1. •Ga≡As3 defect near the Al2O3/In0.5Ga0.5As(110) interface, 0.8 Å into the In0.5Ga0.5As from interface 2, the lower (110) face of In0.5Ga0.5As against Al2O3, total charge +1, reaction: Ga-H + H in a bond of the channel → bare Ga + H2: HSE06 (remark: one path at one site in one model; the bonds that change differ from those named; not checked against measurements) energy of the reaction's starting state measured from an isolated uncharged dangling bond, H2 in vacuum and a hole at the In0.5Ga0.5As valence-band top -0.91 eV, transition-state energy relative to an isolated neutral dangling bond, gas-phase H2 and a hole at the valence-band maximum of In0.5Ga0.5As 0.02 eV, product-state energy referenced to the neutral dangling bond alone, gaseous H2 and a hole at the valence band edge of In0.5Ga0.5As -1.18 eV